DFT results

WSi2 (I4/mmm, tetragonal), W_Si–V_Si defect complex by RPBE (remark: not checked against measurements; uses lower magnetic states in which it wasn't relaxed; may not be converged with the cell's size) -> binding energy (Si vacancy and W on Si's site, positive if bound) 1.64 eV
pair of neighbouring P_Se substitutional defects in the same plane of a free-standing 2H-WSe2 monolayer by r2SCAN+rVV10 (remark: not checked against measurements) -> binding energy (neutral pair from neutral constituents, positive if bound) 0.08 eV
C_S + C_S (top–bottom nearest neighbors) in WS2 (2H, free-standing monolayer) by rev-vdW-DF2 (remark: not checked against measurements) -> binding energy (neutral pair from neutral constituents, positive if bound) 0.37 eV
H-adatom-decorated Sn_Mo in isolated 1L 2H-MoS2 by HSE06 (remark: not checked against measurements) -> binding energy (neutral pair from neutral constituents, positive if bound) 1.66 eV